We ran PBEsol ΔSCF on r2SCAN geometries on a Hf atom occupying an Al lattice site next to a F atom occupying an O lattice site in α-Al₂O₃ (R3̄c, rhombohedral) (charge -2, atom: Hf with 5 O at 2.08 to 2.46 Å, 1 F at 2.18 Å and 1 Al at 2.60 Å, part of the defect) (remark: such values missed their lab check, which had only other elements; the frozen core may make Hf's shifts 10 to 20% too large) and found that its Hf 4f XPS chemical shift vs. Hf on the Al site (q = +1) is -3.78 eV. We ran HSE06 on r2SCAN geometries on an O atom (bonded to 4 In; 2.58 Å from the defect) at interstitial H (charge -1; as a hydroxyl; nearest metals In at 2.5 Å, In at 2.7 Å, In at 2.9 Å, In at 2.9 Å and In at 3.1 Å) in am-In₂O₃ (remark: such values missed their lab check; a learned potential made the glass; the structure isn't a minimum in HSE06; it may ionize in a larger cell; metals trap two of the electrons, and in HSE06 such forms are almost never as stable as charge +1) and found that its ¹⁷O quadrupolar coupling constant C_Q is 4.14 MHz. When an O atom (bonded to 1 In, 1 Ga and 2 Zn; 3.38 Å from the defect) at an O vacancy holding one H (charge -1; as H on metal; the missing O was bonded to 1 In, 1 Ga and 1 Zn; nearest metals Ga at 1.6 Å, Zn at 1.7 Å, In at 2.5 Å, Zn at 3.2 Å and Ga at 3.2 Å) in amorphous InGaZnO_x (In/Ga/Zn molar ratio 1/2/1) is calculated with LAK on r2SCAN geometries (remark: such values missed their lab check; a learned potential made the glass; metals trap two of the electrons, and in HSE06 such forms are almost never as stable as charge +1), the ¹⁷O quadrupolar coupling constant C_Q is 2.36 MHz. We ran r2SCAN+rVV10 on the reaction AsH2C(CH3)3(g) + CH3* → AsHC(CH3)3* + CH4(g) (exchange with a surface group; the molecule's H atom bonds to the surface group's C atom, and the rest of the molecule stays on the surface) at a surface Ga atom on otherwise clean GaAs(001)-c(4×4)α (a neighbouring As bears H, the dimer is the middle one of its block, 1.28 nm² cell) and found that its transition-state interatomic distance of the H–C bond made in the reaction is 1.37 Å, its d(As–H) at the TS (bond cleaved) is 1.92 Å, its d(Ga–C) at the TS (bond cleaved) is 2.20 Å and its lower bound on the imaginary frequency of the transition state is 1107 cm⁻¹. When the reactant complex (RC) of the protolysis Ga(CH₃O)₂(CH₃)(g) + CH₃OH(g) → Ga(CH₃O)₃(g) + CH₄(g) (singlet state) is calculated with PW6B95-D3(BJ)//ωB97X-D3(BJ) (remark: not checked against measurements), the H(298 K) − ΣH(free reactants, 298 K) is -60.8 kJ/mol. When the reaction Co(EtCp)2(g) + AlH(CH3)2(g) → CoAl(s) + 2 cyclo[C(CHCH3)CHCHCHCH](g) + 1/2 H2(g) + 2 CH4(g) is calculated with RPBE//rev-vdW-DF2 (remark: this method missed its lab check, putting depositions too far uphill), the ΔE_rxn (electronic) is -1.43 eV, the ΔG_rxn (200 °C, each gas at 1 bar) is -2.95 eV, the ΔG_rxn (300 °C, each gas at 1 bar) is -3.24 eV and the ΔG_rxn (400 °C, each gas at 1 bar) is -3.54 eV. When the etch step (*N)2(*NH)Si(NH2) + HF(g) + NH3(g) → (*N)2SiF(NH2)···*NH2 + NH3(g) (HF adding across the Si-N back bond (to *NH), with NH3 as the proton's relay) on amorphous Si3N4 with 4.3 NH2 and 4.3 NH per nm² (at the Si that starts bonded to N at 1.71, N at 1.71, N at 1.81 and N at 1.85 Å, 1.16 nm² cell) is calculated with r2SCAN+rVV10 (remark: not checked against measurements; a proton is already shared or passed in the adsorbed state; one patch of a glass that a learned potential made; one site of one small amorphous model; the surface is metastable, as it has a lower form), the pre-reaction coadsorption energy of the two molecules (negative values indicate binding) is -1.60 eV. We ran HSE06 hybrid DFT on an In atom occupying a Hf lattice site in ferroelectric orthorhombic HfO₂ (charge -2, spin 1/2, about C1 symmetry, nucleus: In with 5 O at 2.15 to 2.41 Å, part of the defect and with the most spin) (remark: this charge is never the stable one; the electron may be partly the host's own; the isotropic part lacks core polarization) and found that its isotropic part of the ¹¹⁵In hyperfine interaction is 12749 MHz and its ¹¹⁵In anisotropic HF coupling A_aniso (A∥ = A_iso + 2A_aniso) is 21.4 MHz. When the overall deposition reaction WCl₆(g) + 3/2 Si₂H₆(g) → W(s) + 3 SiCl₂(g) + 9/2 H₂(g) is calculated with optB88-vdW//rev-vdW-DF2 (remark: this method missed its lab check, putting depositions too far uphill), the ΔE_rxn (electronic) is 0.73 eV, the ΔG_rxn (200 °C, each gas at 1 bar) is -2.81 eV, the ΔG_rxn (300 °C, each gas at 1 bar) is -3.48 eV and the ΔG_rxn (400 °C, each gas at 1 bar) is -4.15 eV. When a C atom (in CH3; bonded to 3 H, and to Ga of the surface) of reacted AlMe2Cl (split into CH3AlCl (on Ga and N) and CH3 (on Ga)) on bare GaN (101̄0) substrate (surface concentration Γ = 1.01 nm⁻²) is calculated with HSE06 ΔSCF on r2SCAN+rVV10 geometries (remark: its lab check passed, but had no case like this; other products may be lower), the E_B(C 1s) (adsorbate-free surface E_vac = 0, calibrated to one experimental line) is 288.02 eV. When an Ag atom occupying a Si lattice site in zinc-blende SiGe (alloy with ordered site occupancy, spin-only moment 1 μ_B at charge state 0, 2 μ_B at charge state -1) is calculated with HSE06 hybrid DFT (remark: the spin is unsure; such values missed their lab check), the Franck–Condon relaxation energy in charge state 0 after a vertical transition from charge state -1 is 0.08 eV, the Huang-Rhys parameter for charge state 0, from the relaxed geometry of charge state -1 is 5.9, the effective phonon frequency ħΩ for charge state 0 in the 0/-1 configuration coordinate diagram is 14 meV, the Franck–Condon relaxation energy in charge state -1 after a vertical transition from charge state 0 is 0.09 eV, the Huang-Rhys parameter for charge state -1, from the relaxed geometry of charge state 0 is 6.0 and the effective phonon frequency ħΩ for charge state -1 in the 0/-1 configuration coordinate diagram is 15 meV. We ran r2SCAN meta-GGA on a Ca atom occupying a Mo lattice site in Mo₂N (I4₁/amd, tetragonal) and found that its QTAIM atomic charge q(Ca) is 1.24 e, its Ca magnetic moment is 0 μB, its trace of the relaxation volume tensor is 7.6 Å^3 and its minimum Ca-N distance is 2.23 Å. We ran ωB97M-V/SMD//B3LYP-D4 on the fourth intermediate in the aqueous cleavage of the Si-N bond of Si(NH2)2(OH)-N(SiH3)2 (a cluster model of silicon nitride) by F⁻ with NH4⁺ (3 further explicit waters, etchant at 1 mol/L, its parts already together, associative path; at this point: adduct) and found that its Si–N(leaving group) Wiberg bond index is 0.36, its IAO partial charge of the central Si is 1.79 e, its q_IAO(leaving N) is -1.09 e and its Si-F Wiberg bond order (new bond) is 0.48. When a Ni atom occupying a Mg lattice site in B1 MgO (global-minimum configuration found for each charge state) is calculated with HSE06 hybrid DFT (remark: the supercell may bias an open shell's anisotropy; not checked against measurements), the strain derivative of the formation energy in charge state 0 under tensile biaxial strain in the (001) plane is 8 meV/% and the strain derivative of the defect formation energy under uniaxial tension along [110], charge state 0 is 4 meV/%. When an O atom (neighbours Ga at 1.85 Å (which has 4 O), Zn at 1.97 Å (4 O), Zn at 2.01 Å (4 O), Zn at 2.03 Å (3 O); 3.35 Å from the defect) at an O vacancy (charge 0; the missing O was bonded to 4 Zn; nearest metals Zn at 1.5 Å, Zn at 1.7 Å, Zn at 2.4 Å, Zn at 2.9 Å and Zn at 3.0 Å) in amorphous Ga-Zn oxide (Ga:Zn = 1:5) is calculated with r2SCAN with a full core hole (remark: such values missed their lab check; a learned potential made the glass; includes a lasting rearrangement of the glass), the shift in the O K-edge absorption threshold with respect to the same atom without the defect is -0.25 eV and the ΔE_centroid (O K-edge XAS, relative to the same atom without the defect) is -0.03 eV. We ran rev-vdW-DF2 on dissociation of adsorbed NH₂ into NH* and H* on Si-terminated Mo₅Si₃(110) and found that its breaking N-H bond distance at the TS is 1.43 Å, its imaginary frequency of the transition state (magnitude, rigid slab) is 1218 cm⁻¹, its net atomic Bader charges summed over the adsorbate in the transition state is -1.04 e and its zero-point vibrational energy correction to the forward reaction barrier is -0.18 eV. When an O atom (bonded to Ru, and to Pt of the surface; one of 3 alike) of intact adsorbed RuO4 on bare Pt(111) (coverage 0.94 per nm²) is calculated with RPBE ΔSCF on r2SCAN+rVV10 geometries (remark: not checked against measurements), the ΔBE(O 1s) vs. O bonded to Ru in RuO₄(g) (adsorbate-free surface work function Φ added) is -3.83 eV. When one H2 molecule in GeSe in non-crystalline form (at one cell's bottleneck, in a ring of 9 Ge and 4 Se atoms, centred 1.87 Å from the nearest atom of the undisturbed glass, closest contact H to Se 2.27 Å) is calculated with rev-vdW-DF2 on r2SCAN+rVV10 geometries (remark: not checked against measurements; a learned potential made the glass), the overall permeation barrier along the optimal minimum-energy path (MEP) through the glass, referenced to the isolated gas species is 0.69 eV and the E_a for diffusion (highest transition state on the easiest route through the glass vs. the most stable site) is 0.50 eV. When one N2 molecule in Ga₂O₃ in non-crystalline form (at one cell's bottleneck, in a ring of 5 Ga and 5 O atoms, centred 1.68 Å from the nearest atom of the undisturbed glass, closest contact N to O 2.17 Å) is calculated with rev-vdW-DF2 on r2SCAN+rVV10 geometries (remark: not checked against measurements; a learned potential made the glass; for the intact gas, which may also react with the glass; a lower path may be missing), the overall permeation barrier along the optimal minimum-energy path (MEP) through the glass, referenced to the isolated gas species is 4.36 eV and the E_a for diffusion (highest transition state on the easiest route through the glass vs. the most stable site) is 3.34 eV. When the N vacancy next to a Zr atom occupying an Al lattice site in w-AlN (charge 0, spin 1, about Cs symmetry, nucleus: N with 4 Al at 1.90 to 1.94 Å and 1 Zr at 2.86 Å, 2.86 Å from the atom with the most spin) is calculated with HSE06 hybrid DFT, the integrated p spin density inside the atomic PAW sphere is 0.026 electrons. When Ag on Hf's site in HfZrO4 (P-1) (an ordered alloy) is calculated with r2SCAN meta-GGA, the Bader charge of the Ag atom in charge state +1 is 1.23 e, the Bader charge of the Ag atom in charge state -1 is 1.24 e, the Bader charge of the Ag atom in charge state -2 is 1.04 e and the Bader charge of the Ag atom in charge state -3 is 0.70 e. We ran r2SCAN+rVV10 on fluorine at the coincidence interface joining Ru(0001) to a graphene bilayer (lowest-energy site, 1 solute per 0.82 nm², 13:16 surface-cell match, 13.9° rotation, graphene strained -1% and -1%) (remark: an idealized interface, with no sites tried inside the graphene) and found that its nearest Ru neighbor distance of the F solute is 2.07 Å, its nearest C neighbor distance of the F solute is 2.49 Å, its F solute charge from Bader analysis is -0.69 e and its F solute Voronoi volume is 14.4 Å^3. We ran r2SCAN meta-GGA on boron trapped by the molybdenum vacancy in Mo₃Al (Pm3̄n, cubic) (B coordinated by 11 Mo and 1 Al, one Al displaced from its lattice site onto the Mo sublattice) and found that its B vibrational energy ħω (lowest of three modes, frozen host lattice) is 25 meV, its second-lowest of the three local vibrational mode energies of B (host atoms fixed) is 29 meV and its highest B vibrational frequency ħω in the rigid-lattice approximation is 29 meV. We ran r2SCAN+rVV10//rev-vdW-DF2 on the iridium (100) surface with adsorbed SiF (surface cell area 1.19 nm²) and found that its average formation energy ΔE_form per adsorbed species at 11.8 adsorbates/nm², with gaseous HF, SiH₄ and H₂ as references is -3.72 eV. When one Sr atom on suspended single-layer 1H-MoS₂ with one O substituting for S on the upper side (deposited from above, final relaxed position, 81 atoms in the periodic sheet) is calculated with HSE06+rVV10 on r2SCAN+rVV10 geometries (remark: the spin state depends on the k-mesh), the HOMO energy relative to the vacuum level on the atom's side is -3.65 eV and the ε_LUMO relative to E_vac on the atom's side is -3.16 eV. We ran binary-encounter-Bethe (BEB) theory on G0W0 levels//ωB97X-D3(BJ) on gaseous Zr(NH2)2(NMe2) (name: diamido(dimethylamido)zirconium) (remark: not checked against measurements) and found that its maximum total EI cross section is 20.8 Å² and its E(σ_max) for electron-impact ionization is 70 eV. We ran r2SCAN+rVV10//rev-vdW-DF2 on the surface reaction cyclo[C(CH₃)(NCH₃)N(CH₃)SiH](ads) → cyclo[C(CH₃)(NCH₃)N(CH₃)Si](ads) + H(ads) on Co(0001) (remark: the same calculation in rev-vdW-DF2 missed its lab check; no saddle was found on the path; the top lies below the separated reactants or products) and found that its energy barrier of the proposed pathway from the adsorbed reactant is -0.01 eV. When the homogeneous gas-phase protolytic reaction between MoCl₄ and CH₃CH₂OH producing Mo(CH₃CH₂O)Cl₃ and HCl is calculated with transition-state theory with Eckart tunneling on PW6B95-D3(BJ)//ωB97X-D3(BJ) (remark: the same calculation in ωB97M-V missed its lab check on rates; overstated, as the saddle lies below the reactants), the log₁₀ of the second-order rate constant (cm³ molecule⁻¹ s⁻¹) in the infinite-pressure limit at 100 °C is -14.6, the log₁₀ of the second-order rate constant (cm³ molecule⁻¹ s⁻¹) in the infinite-pressure limit at 200 °C is -14.5, the log₁₀ of the second-order rate constant (cm³ molecule⁻¹ s⁻¹) in the infinite-pressure limit at 300 °C is -14.4 and the log₁₀ of the second-order rate constant (cm³ molecule⁻¹ s⁻¹) in the infinite-pressure limit at 400 °C is -14.3. When a single Zr adatom at a densely packed step edge of Cu(100) is calculated with r2SCAN+rVV10 (remark: the adatom is metastable, as it's lower once it enters or rearranges the surface), the nearest-neighbor Cu distance at the step foot is 2.57 Å, the Bader partial charge at the base of the step is 1.28 e and the Hirshfeld local magnetic moment magnitude at the bottom of the step is 0.00 μB. We ran G0W0@ωB97X-D3(BJ)//ωB97X-D3(BJ) on gaseous Zr(OMe)4(CO) (name: carbonyltetramethoxozirconium) (remark: not checked against measurements) and found that its binding energy of occupied level 7, counted from the highest, with levels of like energy grouped is 14.9 eV, its binding energy of occupied level 8, counted from the highest, with levels of like energy grouped is 15.1 eV, its binding energy of occupied level 9, counted from the highest, with levels of like energy grouped is 15.2 eV, its binding energy of occupied level 10, counted from the highest, with levels of like energy grouped is 15.2 eV, its binding energy of occupied level 11, counted from the highest, with levels of like energy grouped is 15.5 eV and its binding energy of occupied level 12, counted from the highest, with levels of like energy grouped is 17.0 eV. When a Pd atom occupying a Ga lattice site in 3C-GaP (charge 0, spin 3/2, about Td symmetry, nucleus: Pd with 4 P at 2.36 Å, part of the defect and with the most spin) is calculated with HSE06 hybrid DFT (remark: the ground state is unsure), the net unpaired spin inside the atomic Voronoi polyhedron is 0.918 electrons, the s-orbital spin population in the atom's PAW sphere is -0.004 electrons, the integrated p spin density inside the atomic PAW sphere is 0.069 electrons and the d-orbital spin population in the atom's PAW sphere is 0.654 electrons. When an O atom (bonded to 2 In, 1 Ga and 1 Zn; 2.46 Å from the defect) at an O vacancy with two H 2.1 and 4.1 Å away (charge +2; as one H on metal and a hydroxyl; the missing O was bonded to 1 In and 2 Ga; the metals nearest to the vacant site are Ga at 2.4 Å, In at 2.5 Å, Ga at 2.6 Å, In at 3.2 Å and In at 3.3 Å) in amorphous InGaZnO_x (In/Ga/Zn molar ratio 3/2/1) is calculated with r2SCAN meta-GGA (remark: such values missed their lab check; a learned potential made the glass), the ¹⁷O quadrupolar coupling constant C_Q is -3.86 MHz and the electric-field-gradient (EFG) asymmetry η is 0.69.